Within r²SCAN on r²SCAN+rVV10 geometries, a slab model of the orthorhombic Pca21 Hf0.5Zr0.5O2 (110) surface (free-standing, 5 cation layers) (bare faces, alternately stacked Hf and Zr planes, polar direction parallel to c) (remark: not checked against measurements) is found to have a surface energy (mean of both faces) of 1.83 J/m2, an energy relative to the bulk monoclinic (P21/c) phase of 897.2 meV per cation, an energy of the crystal that it was cut from relative to the bulk monoclinic (P21/c) phase of 55.3 meV per cation and a magnitude of the difference between its faces' vacuum levels of 0.28 eV. Within ωB97M-V//ωB97X-D3(BJ), gas-phase fragmentation of the SiCl3(NSi2H6)⁻ anion to Cl⁻ and neutral SiCl2(NSi2H6) (remark: not checked against measurements) is found to have a dissociation energy at 0 K of 1.78 eV. the gas-phase dissociative ionization e⁻ + Ge(hmds) → Ge⁺ + hmds + 2 e⁻ (hmds: bis(trimethylsilyl)amido) was studied in B2GP-PLYP-D3(BJ)//ωB97X-D3(BJ) (remark: not checked against measurements), where its thermochemical threshold energy at 0 K equals 11.66 eV. Within GGA-PBEsol, antipolar Pbca HfO2 co-doped with 3.12% Sc on the cation sublattice and 1.56% F on the anion sublattice (unstressed, disorder represented by a single Hf31ScO63F quasirandom cell) (remark: not checked against measurements) is found to have an energy relative to the polar Pca21 phase of -15.6 meV per formula unit. Within PBEsol + non-self-consistent spin-orbit coupling on rescaled r²SCAN geometries, a substrate-free layer, 1.27 nm thick, parallel to the (10-10) plane of NTa (space group P-6m2) (asymmetric slab of 10 atomic layers, Ta-terminated top surface, T = 300 K, transport along [0001]) (remark: not checked against measurements; a slightly lower magnetic state may exist) is found to have a ballistic conductance per width of 5.96 G₀/nm, a ballistic conductance per cross-sectional area of 0.365 ×10¹⁵ S/m², a ratio to the bulk's ballistic conductance per area of 24.5 and a ratio to the bulk's conductivity (at the same constant relaxation time) of 18.2. pseudomorphic Ru on Hf(0001) was studied in r²SCAN+rVV10 (remark: this method missed its lab check on wetting; the slab's magnetism may be an artefact), where its energy per atom to add monolayer 1 from the unstrained bulk metal (negative if it wets) equals 0.05 eV, its energy per atom to add monolayer 2 from the unstrained bulk metal equals 1.45 eV, its energy per atom to add monolayer 3 from the unstrained bulk metal equals 0.73 eV, its change in surface energy from the first monolayer, against the bulk metal equals 0.08 J/m², its binding energy per atom of the first monolayer against free atoms (positive if bound) equals 6.62 eV and its energy per atom to bury the first monolayer under the substrate's top layer equals -0.46 eV. the PbO⁺ + F + 2e⁻ channel in electron ionization of gaseous PbOF was studied in ωB97M-V//ωB97X-D3(BJ) (remark: not checked against measurements), where its thermochemical threshold energy at 0 K equals 11.92 eV. Within rev-vdW-DF2//r²SCAN+rVV10, the reaction Ge2H6(g) → GeH3* + GeH3* (dissociative adsorption; GeH3 goes to the Si atom and GeH3 to the P atom) at the two atoms of one dimer (bare Si and bare P) on 2×1-reconstructed Si(001), otherwise H-terminated (periodic surface cell, 2.36 nm²) (remark: r2SCAN+rVV10 missed its lab check on barriers) is found to have an activation barrier (from the adsorbed state) of 0.54 eV, a transition-state energy (relative to the separated reactants) of 0.13 eV, a reverse barrier of 0.92 eV and an overall barrier (largest rise from any state to a later one) of 0.54 eV.